First-principles data

[PET-OMat-S (machine-learned potential)] Y5CuIn4 (P4/mmm): lowest q = 0 optical phonon frequency ν_opt (minus sign if imaginary) = 39.32 cm-1
[PBEsol] La6BiSe5 (C2/m): lowest q = 0 optical phonon frequency ν_opt (minus sign if imaginary) = 61.64 cm-1
[PBEsol] W2Mo13 (P-1): lowest q = 0 optical phonon frequency ν_opt (minus sign if imaginary) = 134.4 cm-1
[PBEsol] iron diindium tetrasulfide (I-42m): lowest q = 0 optical phonon frequency ν_opt (minus sign if imaginary) = 73.23 cm-1
[EAM (force field)] Ti3TaMo8 (Immm): lowest q = 0 optical phonon frequency ν_opt (minus sign if imaginary) = 112.2 cm-1
[PBEsol] CaLaAgSe3 (P21/m): lowest q = 0 optical phonon frequency ν_opt (minus sign if imaginary) = 38.83 cm-1
[PBEsol] YCoRuGe2 (I-4m2): lowest q = 0 optical phonon frequency ν_opt (minus sign if imaginary) = 131.9 cm-1
[PET-OMAD-S (machine-learned potential)] TiHf2NbC4 (R3m): lowest q = 0 optical phonon frequency ν_opt (minus sign if imaginary) = 107.7 cm-1
[EAM (force field)] PtAg5 (P-62m): lowest q = 0 optical phonon frequency ν_opt (minus sign if imaginary) = 66.50 cm-1
[PBEsol] PdAuBi4 (P21/c): lowest q = 0 optical phonon frequency ν_opt (minus sign if imaginary) = 22.04 cm-1
[MEAM (force field)] MnFe5Ni6 (C2/m): lowest q = 0 optical phonon frequency ν_opt (minus sign if imaginary) = 48.09 cm-1
[PBEsol] CaMg5Se6 (C2/m): lowest q = 0 optical phonon frequency ν_opt (minus sign if imaginary) = 93.30 cm-1
[PBEsol] Ir2MnTe6 (C2/m): lowest q = 0 optical phonon frequency ν_opt (minus sign if imaginary) = 63.49 cm-1
[PET-MAD-S 1.6 (machine-learned potential)] Zr3TaSi2 (Fmm2): lowest q = 0 optical phonon frequency ν_opt (minus sign if imaginary) = 112.0 cm-1
[MACE-MPA-0 (machine-learned potential)] Hf2AgCu (P4mm): lowest q = 0 optical phonon frequency ν_opt (minus sign if imaginary) = 101.5 cm-1
[PET-OMat-S (machine-learned potential)] Mn3ReO6 (P21/c) (remark: not the ground state): lowest q = 0 optical phonon frequency ν_opt (minus sign if imaginary) = 28.74 cm-1